First-principles data

[PET-OMat-S (machine-learned potential)] Ba4SiGeTe8 (Pm): energy of formation = -1.05 eV/atom
[HSE] Sr2PdAg, (110)-oriented slab, about 13 Å thick, with Cu for the outermost Ag (remark: doubtful): density of states within about 0.2 eV of the Fermi level = 0.431 states/eV per atom
[vdW-DF] LiSr2Fe2N3 (C2/c), V_N[0] (3-fold site), 32-atom cell, from the pure elements (remark: doubtful: it includes the strain energy of another functional's geometry): defect formation energy = 3.18 eV
[SevenNet-0 (machine-learned potential)] Ba5SbP2 (Fmmm), V_P[0], 32-atom cell, from the pure elements: defect formation energy = 2.38 eV
[HSE] In2AlP3 (Cm), (010) surface, 18.3 Å film: calculated smallest direct gap = 2.171 eV
[GGA-PBEsol] double perovskite Ba2MgUO6, Mg_U[0], 40-atom cell: mean outward shift of the defect site's first shell of neighbours = 0.011 Å, largest shift of a host atom = 0.153 Å
[HISS+SOC] HfZrCS (R3m), V_Zr[0], 28-atom cell: density of states within about 0.4 eV of the Fermi level = 0.214 states/eV per atom
[r2SCAN+rVV10] TiPd7 (C2/m), Au_Pd (next to 12 Pd), 1 in 28: substitution energy = -0.18 eV
[r²SCAN] ScNbSi (I4/mmm): density of states within about 0.4 eV of the Fermi level = 0.840 states/eV per atom
[HSE] RaI4(100) surface (P-1), 5.8 Å film: calculated band gap = 2.85 eV
[r2SCAN+rVV10] VCoSi (R-3m) (remark: doubtful: it includes the strain energy of another functional's geometry): energy of formation = -0.16 eV/atom
[HSE03] BiSbTe3 (R3m), 2D sheet, 3 layers: calculated smallest direct gap = 0.626 eV
[r²SCAN] CaCuAs (P-6m2): density of states within about 0.4 eV of the Fermi level = 0.207 states/eV per atom
[HSE] FeCo3Ni2 (P-1): net moment = 1.78 μB/atom
[r2SCAN+D3(BJ)-ATM] Ga2Al2PAs3 (Cm), V_As[0] (site 4 of 4), 32-atom cell, from the pure elements: defect formation energy = 4.34 eV
[SCAN+rVV10] Fe2Sb3(10-11) surface (R-3c), 10.4 Å film: net moment = 0.78 μB/atom